| Crystal | Case | Functional | Remark | Result |
|---|---|---|---|---|
| CHOH* → HCO* + H* on Ni/Si-terminated NiSi(111) | - | rev-vdW-DF2 | not checked against measurements | reaction energy with each species adsorbed separately -1.19 eV |
| (100) surface of Si0.5Ge0.5 in the 2×1 reconstruction with one F at each end of every dimer | etch step (*Si)2SiF2 → the surface without it + SiF2(g) (SiF2 leaving; once the site has reacted with 1 F2), 1.22 nm² surface cell, reaction at Si breaking its 2.34 Å bond, initial-state bond distances 1.59 Å (F), 1.59 Å (F), 2.34 Å (Si) and 2.34 Å (Si) | RPBE//r²SCAN+rVV10 | r2SCAN+rVV10 missed its lab check on desorption; one random arrangement of the alloy | reaction energy to separated products 1.93 eV |
| elementary step CHC(CF3)O* + * → CC(CF3)O* + H* on Rh(211) | - | rev-vdW-DF2 | not checked against measurements | reaction energy with each species adsorbed separately -0.62 eV |
| reaction SiCl* → Cl* + Si* on Si/Ti-terminated Ti5Si3(0001) | - | optB88-vdW//rev-vdW-DF2 | not checked against measurements; the program warned about an electronic state | reaction energy with each species adsorbed separately -1.46 eV |